DFT results

| Compound | Space group | Theory | Remark | Result |
|---|---|---|---|---|
| Zr2SiSb3 | No. 115 | r²SCAN | - | product of resistivity and electron mean free path along the least favourable axis 93.1 ×10⁻¹⁶ Ω m² |
| half-Heusler UPtSn | - | r²SCAN | - | spectral reflectance R(λ) at 450 nm 37 %; spectral reflectance R(λ) at 550 nm 44 %; spectral reflectance R(λ) at 633 nm 48 %; spectral reflectance R(λ) at 650 nm 49 % |
| Ta3Mo2Ir | No. 65 | r²SCAN | - | elastic constant C11 397 GPa; elastic constant C12 207 GPa; elastic constant C13 180 GPa; elastic constant C22 407 GPa; elastic constant C23 171 GPa; elastic constant C33 425 GPa |
| AcRu2Si2 | No. 139 | r²SCAN | - | ε″ (interband, 0.5 eV) 14; ε″ (interband, 0.75 eV) 16; ε″ (interband, 1 eV) 22; ε″ (interband, 1.25 eV) 19; ε″ (interband, 1.5 eV) 13; ε″ (interband, 2 eV) 15 |
| RhIn2Sn | Cmcm | r²SCAN | - | Re ε_r at 633 nm wavelength -2.5; imaginary part of the relative permittivity at 633 nm 26 |
| Li2(NH3)8Te2 | No. 2 | r2SCAN+rVV10 shifted to the HSE06 gap | - | refractive index n at 24° from [010] (λ = 589 nm) 1.76; refractive index at 589 nm for light polarized at 24° to a 1.79; refractive index n for 589 nm light polarised at 45° to the c axis 2.03 |
| SrCa3Zn8 | R3m | r²SCAN | - | average Bader charge of Sr 1.21 e; average Bader charge of Ca 1.30 e; average Bader charge of Zn -0.64 e |
| Sc3PdC | No. 74 | r²SCAN | - | number of 3d electrons per scandium atom in filled states 1.7; centroid of the occupied Sc 3d PDOS (E_F = 0) -2.00 eV; number of 4d electrons per palladium atom in filled states 9.3; centroid of the occupied Pd 4d PDOS (E_F = 0) -3.25 eV; number of 2p electrons per carbon atom in filled states 3.6; centroid of the occupied C 2p PDOS (E_F = 0) -2.39 eV |
| CaMg3Ag4 | No. 123 | r²SCAN | - | electric field gradient (EFG) V_zz at calcium nuclei -0.28 ×10²¹ V/m²; electric field gradient asymmetry η at the calcium nucleus 0.00; Ca NQCC (absolute value) 0.275 MHz; max. NQR freq. (Ca) 0.059 MHz; electric field gradient (EFG) V_zz at silver nuclei 1.69 ×10²¹ V/m²; electric field gradient asymmetry η at the silver nucleus 0.55 |
| Li4CoPtO6 | No. 5 | r2SCAN+U | - | spin splitting between the valence band edges 0.02 eV; energy of the other spin channel's band edge above the conduction band minimum 0.16 eV |
| Pb2UO2(PO4)2 | P-1 | r²SCAN | - | elastic constant C45 -4.0 GPa; elastic constant C46 -3.4 GPa; elastic constant C56 -4.0 GPa |
| Tl2AgGeCl5 | Cmc21 | r2SCAN+rVV10 | - | mean Bader atomic volume of thallium 30.0 Å³; mean Bader atomic volume of silver 22.0 Å³; mean Bader atomic volume of germanium 17.0 Å³; mean Bader atomic volume of chlorine 28.8 Å³ |
| InP2S6 | R3 | r2SCAN+rVV10 | - | atomic volume 22.7 A^3/atom |
| ordered CdSe0.8S0.2 | No. 156 | r2SCAN+rVV10 | - | number of 4d electrons per cadmium atom in filled states 10; cadmium 4d band centre (filled states only, valence band top at zero) -7.89 eV; number of 4p electrons per selenium atom in filled states 5.2; selenium 4p band centre (filled states only, valence band top at zero) -2.04 eV; number of 3p electrons per sulfur atom in filled states 5.2; sulfur 3p band centre (filled states only, valence band top at zero) -2.37 eV |
| Ba3Pd2PaO9 | No. 164 | r²SCAN | - | formation enthalpy -2.39 eV per atom |
| PrTeCl | No. 129 | r2SCAN+rVV10 | 4f levels left out | pressure coefficient of the band gap dE_g/dP -39.4 meV/GPa; calculated band-gap deformation potential dE_g/d ln V 2.59 eV; calculated direct band gap deformation potential ∂E_g,dir/∂ln V 2.59 eV; bulk modulus 65.6 GPa |